rVV10 predicts that ScGe2GaTe5 (P3m1, no. 156) (+1% isotropic strain within the (0001) plane) has a density of states within about 0.2 eV of the Fermi level of 0.428 states/eV per atom and a mean in-plane stress, positive in tension of 0.535 GPa. DFT-PBE gives intermetallic Au3Cu (Pm-3m, no. 221) (+1% isotropic strain within the (001) plane) a density of 16.34 g/cm³, a mean distance to the nearest neighbour of 2.854 Å, a shortest distance from Cu to its first shell of neighbours of 2.854 Å, a longest distance from Cu to its first shell of neighbours of 2.889 Å and a strain normal to the (001) plane of -1.470 %. DFT-PBE gives V2STe2 (P3m1, no. 156) a formation energy of -0.41 eV per atom. SevenNet-0 (machine-learned potential) predicts that yttrium cadmium indium oxide (YCd2InO5) (P63/mmc, no. 194) (remark: without LO-TO splitting) has a highest zone-center phonon of 523 cm⁻¹. DFT-PBEsol gives AlTaO4 (P2/c) an energy relative to the P-4m2 structure of -190.6 meV/atom. GFN1-xTB (tight binding) gives In8P3As5 (Amm2, no. 38) a shear modulus (Hill average) of 17.54 GPa, a Young's modulus (Hill average) of 47.81 GPa, a Poisson's ratio (Hill average) of 0.363, a Vickers hardness (empirical estimate) of 2.649 GPa, a longitudinal speed of sound in a polycrystal of 3.943 km/s and a transverse speed of sound in a polycrystal of 1.830 km/s. PBE+D3(BJ) gives hafnium tin selenide (HfSnSe4) (P-3m1, no. 164) a density of 6.782 g/cm³, a mean distance to the nearest neighbour of 2.695 Å, a lattice constant a of 3.773 Å, a lattice constant c of 12.18 Å and a mean distance from the Se site to its 3 nearest neighbours of 2.695 Å. DFT-PBEsol gives magnesium zinc selenide (MgZn2Se3) (Imm2, no. 44) a hole mass (harmonic mean over directions) of 0.300 m_e, a shear modulus (Hill average) of 22.27 GPa, a Young's modulus (Hill average) of 59.27 GPa, a Poisson's ratio (Hill average) of 0.331 and a longitudinal speed of sound in a polycrystal of 4.383 km/s. MACE-MPA-0 (machine-learned potential) gives cadmium zinc sulfide (Cd3ZnS4) (Cm, no. 8) (-2.4% uniaxial deformation along [100]) an energy relative to the unstrained cell of 2.263 meV/atom and a uniaxial stress, positive in tension of -1.209 GPa. TPSS gives W2SiGe (Pmmm, no. 47) a calculated band gap of 0.00 eV. rev-vdW-DF2 gives In2PBr (P-6m2, no. 187) a calculated smallest direct gap of 0.701 eV. DFT (LDA) gives rubidium lithium strontium selenide (RbLi2SrSe4) (I4mm, no. 107) a formation energy of -1.25 eV per atom.